Computed values

Compound & Space group & Case & Theory & Net moment [μB/atom] \\
\hline
TiVGe & P4/nmm & (001) slab, 7.0 Å film & MVS & 0.49 \\
TlCrO2Cl2 & Pmm2 & - & LDA & 0.50 \\
EuGa & C2/m & (001) slab, 5.2 Å film & PBEsol+U+SOC & 3.62 \\
Cd4MnS4Se & I-4 & (100) surface, 13.8 Å film & HISS & 0.50 \\